## Zr6CO (space group P-31c)
r2SCAN results
resistivity × MFP, worst axis: 33.2 ×10⁻¹⁶ Ω m²

## BaRhSn (space group P213)
r2SCAN results
Im ε_inter at ħω = 0.5 eV: 28
Im ε_inter at ħω = 0.75 eV: 12
Im ε_inter at ħω = 1 eV: 9.9
Im ε_inter at ħω = 1.25 eV: 15
Im ε_inter at ħω = 1.5 eV: 18
Im ε_inter at ħω = 2 eV: 17

## Rb2NaTl3Cl6 (space group C2/m)
r2SCAN+rVV10 results
nearest-neighbour bond length d(Na–Cl): 2.83 angstrom
nearest-neighbour bond length d(Tl–Cl): 3.10 angstrom
nearest-neighbour bond length d(Rb–Cl): 3.20 angstrom

## BaP2TeS8 (space group R-3)
r2SCAN results
mean Bader atomic volume of barium: 27.4 Å^3
mean Bader atomic volume of phosphorus: 10.4 Å^3
mean Bader atomic volume of tellurium: 21.0 Å^3
mean Bader atomic volume of sulfur: 26.9 Å^3

## Na2CaS3 (space group P-1)
r2SCAN results
S 3p PDOS per atom integrated over occupied states: 5.0
mean energy of the filled sulfur 3p states measured from the valence band edge: -1.71 eV

## Mg2InMoO6 (space group P1)
r2SCAN+U results
electron eff. mass (7° off the (100) normal): 1.2 m0
me* at 2° from c: 1.8 m0
electron effective mass at 13° from the normal to the ac plane: 2.1 m0

## La3Cu3Al (space group Cmcm)
r2SCAN results
La 5d PDOS per atom integrated over occupied states: 2.3
centroid of the occupied La 5d PDOS (EF = 0): -1.77 eV
La 4f PDOS per atom integrated over occupied states: 0.2
centroid of the occupied La 4f PDOS (EF = 0): -1.47 eV
Cu 3d PDOS per atom integrated over occupied states: 9.7
centroid of the occupied Cu 3d PDOS (EF = 0): -3.26 eV

## Co2VS3 (space group P21/m)
r2SCAN+rVV10 shifted to the HSE06 gap results
refractive index extrapolated to infinite wavelength: 3.92
electronic part of the relative permittivity (εel): 15.4
real part of the complex refractive index at 589 nm: 3.67
long-wavelength birefringence: 1.715
589 nm birefringence: 0.263
direct absorption onset at α = 1 μm⁻¹: 0.98 eV

## CsNpVCl6 (space group P312)
r2SCAN+U results
energy above hull (E_hull): 68 meV/atom
ρ: 3.32 g/cc

## CeB4 (space group P4/mbm)
r2SCAN results
site-projected magnetic moment of Ce: 0.22 Bohr magnetons

## NdTiGe (space group P4/nmm)
r2SCAN results
reflectivity (450 nm): 44 %
reflectivity (550 nm): 46 %
reflectivity (633 nm): 46 %
reflectivity (650 nm): 46 %

## Zn12Sn (space group I4/mmm)
r2SCAN results
resistivity × MFP, worst axis: 11.8 ×10⁻¹⁶ Ω m²

## Sc3WO7 (space group C2221)
r2SCAN+U results
hole effective mass along [010]: 3.9 m0
a-axis hole mass mh,a: 6.2 m0
hole effective mass along c: 11 m0

## CrNi3Rh12 (space group P4/mmm)
r2SCAN results
net spin moment: 0.4 μ_B/atom

## CaEu2MoO6 (space group P21/c)
r2SCAN results
Eu 5d PDOS per atom integrated over occupied states: 0.9
centroid of the occupied Eu 5d PDOS (EF = 0): -4.98 eV
Eu 4f PDOS per atom integrated over occupied states: 6.7
centroid of the occupied Eu 4f PDOS (EF = 0): -0.33 eV
Mo 4d PDOS per atom integrated over occupied states: 3.5
centroid of the occupied Mo 4d PDOS (EF = 0): -6.13 eV

## Ir (space group P63/mmc)
r2SCAN results
partial DOS of Ir 5d states at EF per eV and Ir atom: 0.90